W (Pm-3n), interstitial O, most stable site, O next to 5 W, O taken from O2 gas by r²SCAN+rVV10 on rescaled r²SCAN geometries (remark: the same calculation in r2SCAN missed its lab check on heats of solution) => energy of solution ΔE_sol (ZPE not included) -0.48 eV, E_sol incl. r2SCAN ZPE -0.42 eV
an extra Ru atom in borosilicate glass with four B to 15 Si, charge +1, Fermi level at mid-gap, mean over cells' lowest sites by DFT-r2SCAN (remark: not checked against measurements; the glass is a bond-switching model) => dissolution energy relative to bulk Ru 4.83 eV, incorporation energy relative to an isolated Ru atom -1.45 eV
an extra Mg atom in amorphous SiO2 with one OH group to six Si, charge +2, Fermi level at mid-gap, mean over cells' lowest sites by r²SCAN+rVV10 on r²SCAN geometries (remark: not checked against measurements; the glass is a bond-switching model) => dissolution energy relative to bulk Mg -1.23 eV, incorporation energy relative to an isolated Mg atom -3.05 eV
additional copper atom in the amorphous Ga2O3 matrix, charge +1, Fermi level at mid-gap, mean over cells' lowest sites by DD-PBE0 on r²SCAN geometries (remark: not checked against measurements; a learned potential made the glass; the glass settled further in some cells) => incorporation energy relative to an isolated Cu atom -3.78 eV